Simulation summary

| Crystal | Symmetry | Functional | n(589 nm) at 37° from the a axis | n (E ∥ b, λ = 589 nm) | Refractive index at 589 nm at 48° to the c axis |
|---|---|---|---|---|---|
| calcium magnesium bromide CaMg$_2$Br$_6$ | C2/m | r2SCAN+rVV10 shifted to the HSE06 gap | 1.83 | 1.86 | 1.86 |